First-principles data

In4GaP4As in I-4m2 (pressurized to 1 GPa) was studied in GGA-PBEsol, where its V/N equals 24.4 Å³/atom.
HfZr3Hg2 in P4mm was studied in optB88-vdW, where its mean density of states in a window of roughly ±0.2 eV centred on E_F equals 1.012 states/eV per atom.
Within MACE-MPA-0 (machine-learned potential), Sn2GeSi in P-4m2 (remark: without LO-TO splitting) is found to have a highest-frequency Γ mode without LO–TO splitting of 295 cm-1.
BaPtBiO6 in P312 (+1% [11-20] uniaxial strain) was studied in MACE-MPA-0 (machine-learned potential), where its total energy per atom referenced to zero strain equals 0.429 meV atom⁻¹ and its tension-positive uniaxial stress equals 0.806 GPa.
Ti3Pt2Al in P4/mmm was studied in PET-OMat-S (machine-learned potential), where its bulk modulus B equals 152 GPa.
Ta2Mo3 in R-3m (using the V2Mo3 cell parameters) was studied in GGA-PBEsol (remark: without LO-TO splitting), where its highest-frequency Γ mode without LO–TO splitting equals 297 cm-1.
Within WC, HfZrPd4 in F-43m is found to have a mean density of states in a window of roughly ±0.2 eV centred on E_F of 0.951 states/eV per atom.
Rb3TeH in Pm-3m was studied in DD-RSH-CAM, where its calculated smallest direct gap equals 4.429 eV.